DFT results

Calculations on an In atom (bonded to 4 O; to 5 O without the defect; 2.42 Å from the defect) at an O vacancy (charge 0; the missing O was bonded to 1 In, 1 Ga and 2 Zn; nearest metals Zn at 1.7 Å, Ga at 1.8 Å, Zn at 2.3 Å, In at 2.4 Å and Zn at 2.9 Å) in melt-quenched amorphous InGaZnO4 (quench rate 3 K/ps) with r²SCAN (remark: not checked against measurements; a learned potential made the glass; with the core hole its sign may differ) yield an initial-state contribution to the In 1s binding energy shift from the average over In atoms in the defect-free film of 0.44 eV and an initial-state In 1s core-level binding energy shift relative to the same atom in the defect-free structure of 0.67 eV.